With HSE06-D3(BJ)//r2SCAN+rVV10, we obtain for the etch step (*O)SiF3 + HF(g) + NH3(g) → *OH + NH3(g) + SiF4(g) (HF breaking the last Si-O back bond, with NH3 as the proton's relay; once the site has reacted with 1 HF) on OH-terminated a-SiO2, 4.1 OH/nm² (initial bond lengths at one Si site: Si–F 1.56, 1.57, 1.57 Å, Si–O 1.59 Å, cell area 1.45 nm²) (remark: not checked against measurements; a better way to the gas may need less; one patch of a glass that a learned potential made; one site of one small amorphous model; the product is barely a minimum; the surface is metastable, as it has a lower form) a desorption energy (E_des) of both product molecules of 1.06 eV. Calculations on the etch step *Zr + *OH + HF(g) + H2O(g) → *Zr-F + H2O(g) + H2O(g) (HF turning OH into H2O, with H2O as the proton's relay) on hydroxylated monoclinic ZrO2(-111) with terminal OH at 2.3, bridging OH at 2.3 and H2O at 2.3 per nm² (simulation cell of 1.33 nm²) with HSE06-D3(BJ)//r2SCAN+rVV10 (remark: not checked against measurements; a better way to the gas may need less) yield a combined desorption energy of the two volatile products of 1.80 eV. Calculations on the etch step *Hf + *OH + HF(g) + HF(g) → *Hf-F + HF(g) + H2O(g) (HF turning OH into H2O, with a second HF as the proton's relay) on hydroxylated monoclinic HfO2(-111), OH_t = 2.3 nm⁻² and OH_br = 2.3 nm⁻² (t = terminal, br = bridging) (surface area of 1.31 nm² per cell) with HSE06-D3(BJ)//r2SCAN+rVV10 (remark: not checked against measurements; a better way to the gas may need less) yield a desorption energy (E_des) of both product molecules of 2.28 eV. Calculations on the etch step *Al + *OH + HCl(g) + H2O(g) → *Al-Cl + H2O(g) + H2O(g) (HCl turning OH into H2O, with H2O as the proton's relay) on hydroxylated alpha-phase Al2O3(1-102) carrying 4.1 on-top OH and 4.1 bridging OH per nm² (simulation cell of 1.22 nm²) with r2SCAN+rVV10 (remark: not checked against measurements; a better way to the gas may need less; the path is probably at a poor site) yield a combined desorption energy of the two volatile products of 2.32 eV.